Computed values

Task: estimate the PET-OMAD-S (machine-learned potential) result for ScLaP (I4/mmm).
Answer: stiffness matrix element C44 23.93 GPa, Poisson's ratio (Voigt–Reuss–Hill average) 0.269, polycrystalline longitudinal sound velocity 4.917 km s⁻¹, shear sound speed (polycrystalline) 2.764 km s⁻¹ and Debye temperature (elastic) 324.2 K

Q: What does PET-MAD-S 1.6 (machine-learned potential) give for Sr2RuAuSi2 (P-4m2) (remark: doubtful: it relaxed to a cell whose proportions differ from the given one's by over 8%)?
A: The stiffness matrix element C44 is 38.87 GPa, the Poisson's ratio (Voigt–Reuss–Hill average) is 0.192, the polycrystalline longitudinal sound velocity is 3.217 km s⁻¹, the shear sound speed (polycrystalline) is 1.985 km s⁻¹ and the Debye temperature (elastic) is 228.8 K.

Q: What does MACE-MPA-0 (machine-learned potential) give for LuSc2N (R-3m)?
A: The stiffness matrix element C44 is 24.46 GPa, the Poisson's ratio (Voigt–Reuss–Hill average) is 0.289, the polycrystalline longitudinal sound velocity is 4.894 km s⁻¹, the shear sound speed (polycrystalline) is 2.665 km s⁻¹ and the Debye temperature (elastic) is 328.0 K.

Task: estimate the PET-MAD-S 1.6 (machine-learned potential) result for In5P2AsSb2 (I-4m2).
Answer: stiffness matrix element C44 32.65 GPa, Poisson's ratio (Voigt–Reuss–Hill average) 0.301, hardness (Vickers, empirical estimate) 3.719 GPa, polycrystalline longitudinal sound velocity 4.027 km s⁻¹, shear sound speed (polycrystalline) 2.149 km s⁻¹ and Debye temperature (elastic) 230.7 K

Task: estimate the PET-OMat-S (machine-learned potential) result for InZn2Sb2 (P-3m1).
Answer: stiffness matrix element C44 6.37 GPa and Poisson's ratio (Voigt–Reuss–Hill average) 0.389

Task: estimate the PBEsol result for Si3Ge2Sn (P3m1).
Answer: stiffness matrix element C44 40.89 GPa, Poisson's ratio (Voigt–Reuss–Hill average) 0.250, hardness (Vickers, empirical estimate) 6.408 GPa, polycrystalline longitudinal sound velocity 5.524 km s⁻¹, shear sound speed (polycrystalline) 3.187 km s⁻¹ and Debye temperature (elastic) 370.1 K

Task: estimate the MACE-MPA-0 (machine-learned potential) result for In2Ni2Sb (P-3m1).
Answer: stiffness matrix element C44 33.27 GPa, Poisson's ratio (Voigt–Reuss–Hill average) 0.340, polycrystalline longitudinal sound velocity 3.876 km s⁻¹, shear sound speed (polycrystalline) 1.911 km s⁻¹ and Debye temperature (elastic) 241.2 K

Q: What does MACE-MPA-0 (machine-learned potential) give for GeSn2C3 (P3m1)?
A: The stiffness matrix element C44 is 51.27 GPa, the Poisson's ratio (Voigt–Reuss–Hill average) is 0.330, the hardness (Vickers, empirical estimate) is 9.146 GPa, the polycrystalline longitudinal sound velocity is 6.076 km s⁻¹, the shear sound speed (polycrystalline) is 3.063 km s⁻¹ and the Debye temperature (elastic) is 416.1 K.

Task: estimate the HSE06 result for AlNiRuMn (F-43m).
Answer: stiffness matrix element C44 117.7 GPa, largest local magnetic moment (spin contribution) 3.986 μB, Poisson's ratio (Voigt–Reuss–Hill average) 0.255, polycrystalline longitudinal sound velocity 6.143 km s⁻¹, shear sound speed (polycrystalline) 3.523 km s⁻¹ and Debye temperature (elastic) 495.9 K

Task: estimate the PET-OMat-S (machine-learned potential) result for CuNiAs2 (P-3m1).
Answer: stiffness matrix element C44 31.11 GPa, Poisson's ratio (Voigt–Reuss–Hill average) 0.355, polycrystalline longitudinal sound velocity 4.628 km s⁻¹, shear sound speed (polycrystalline) 2.191 km s⁻¹ and Debye temperature (elastic) 295.1 K

Q: What does PBEsol give for TiVMo2O6 (R3) (remark: doubtful: it relaxed to a cell whose proportions differ from the given one's by over 8%)?
A: The stiffness matrix element C44 is 11.60 GPa and the largest local magnetic moment (spin contribution) is 0.887 μB.

Q: What does PET-OMat-S (machine-learned potential) give for Ru3Zn (I4/mmm)?
A: The stiffness matrix element C44 is 102.7 GPa, the Poisson's ratio (Voigt–Reuss–Hill average) is 0.375, the polycrystalline longitudinal sound velocity is 5.364 km s⁻¹, the shear sound speed (polycrystalline) is 2.401 km s⁻¹ and the Debye temperature (elastic) is 335.8 K.

Q: What does PET-MAD-S 1.6 (machine-learned potential) give for Hf2CSe (R-3m)?
A: The stiffness matrix element C44 is 114.1 GPa, the Poisson's ratio (Voigt–Reuss–Hill average) is 0.196, the polycrystalline longitudinal sound velocity is 5.100 km s⁻¹, the shear sound speed (polycrystalline) is 3.135 km s⁻¹ and the Debye temperature (elastic) is 409.0 K.

Q: What does SG4 give for Cd3HgS2Te2 (P3m1)?
A: The stiffness matrix element C44 is 10.97 GPa, the Poisson's ratio (Voigt–Reuss–Hill average) is 0.373, the polycrystalline longitudinal sound velocity is 3.287 km s⁻¹, the shear sound speed (polycrystalline) is 1.479 km s⁻¹ and the Debye temperature (elastic) is 160.9 K.

Q: What does PET-MAD-S 1.6 (machine-learned potential) give for Hf4GaPC2 (P-6m2)?
A: The stiffness matrix element C44 is 133.1 GPa, the Poisson's ratio (Voigt–Reuss–Hill average) is 0.198, the polycrystalline longitudinal sound velocity is 5.302 km s⁻¹, the shear sound speed (polycrystalline) is 3.254 km s⁻¹ and the Debye temperature (elastic) is 428.0 K.

Q: What does SevenNet-0 (machine-learned potential) give for CsSr2O6I (R3)?
A: The stiffness matrix element C44 is 23.68 GPa, the Poisson's ratio (Voigt–Reuss–Hill average) is 0.311, the polycrystalline longitudinal sound velocity is 4.388 km s⁻¹, the shear sound speed (polycrystalline) is 2.296 km s⁻¹ and the Debye temperature (elastic) is 289.4 K.

Q: What does PET-OMat-S (machine-learned potential) give for In3Fe2 (P-3m1)?
A: The stiffness matrix element C44 is 32.20 GPa, the Poisson's ratio (Voigt–Reuss–Hill average) is 0.371, the polycrystalline longitudinal sound velocity is 3.490 km s⁻¹, the shear sound speed (polycrystalline) is 1.581 km s⁻¹ and the Debye temperature (elastic) is 197.4 K.

Task: estimate the PBEsol result for GaCuIrMg (F-43m).
Answer: stiffness matrix element C44 86.22 GPa and Poisson's ratio (Voigt–Reuss–Hill average) 0.403

Task: estimate the PBEsol result for Cs2SI4Br2 (I4/mmm).
Answer: stiffness matrix element C44 7.72 GPa, highest Γ-point phonon frequency of the simulation cell 274.4 1/cm, Poisson's ratio (Voigt–Reuss–Hill average) 0.284, polycrystalline longitudinal sound velocity 2.060 km s⁻¹, shear sound speed (polycrystalline) 1.131 km s⁻¹ and Debye temperature (elastic) 112.3 K

Q: What does PET-MAD-S 1.6 (machine-learned potential) give for CuAuF6 (R-3)?
A: The stiffness matrix element C44 is 28.36 GPa, the Poisson's ratio (Voigt–Reuss–Hill average) is 0.212, the polycrystalline longitudinal sound velocity is 2.954 km s⁻¹, the shear sound speed (polycrystalline) is 1.786 km s⁻¹ and the Debye temperature (elastic) is 246.7 K.

Task: estimate the PBEsol result for GaHg2CuTe4 (I-4).
Answer: stiffness matrix element C44 26.48 GPa, Poisson's ratio (Voigt–Reuss–Hill average) 0.326, polycrystalline longitudinal sound velocity 3.213 km s⁻¹, shear sound speed (polycrystalline) 1.632 km s⁻¹ and Debye temperature (elastic) 174.6 K

Q: What does MACE-MPA-0 (machine-learned potential) give for Nb4TiMo (P-3m1)?
A: The stiffness matrix element C44 is 41.05 GPa, the Poisson's ratio (Voigt–Reuss–Hill average) is 0.434, the polycrystalline longitudinal sound velocity is 4.968 km s⁻¹, the shear sound speed (polycrystalline) is 1.694 km s⁻¹ and the Debye temperature (elastic) is 220.8 K.

Q: What does PET-OMat-S (machine-learned potential) give for Ga4CuAu (P4/mmm)?
A: The stiffness matrix element C44 is 30.92 GPa, the Poisson's ratio (Voigt–Reuss–Hill average) is 0.361, the polycrystalline longitudinal sound velocity is 3.584 km s⁻¹, the shear sound speed (polycrystalline) is 1.671 km s⁻¹ and the Debye temperature (elastic) is 213.2 K.

Q: What does PET-OMat-S (machine-learned potential) give for Zn6CdHgSe8 (P-42m)?
A: The stiffness matrix element C44 is 32.28 GPa, the Poisson's ratio (Voigt–Reuss–Hill average) is 0.302, the polycrystalline longitudinal sound velocity is 3.889 km s⁻¹, the shear sound speed (polycrystalline) is 2.072 km s⁻¹ and the Debye temperature (elastic) is 235.0 K.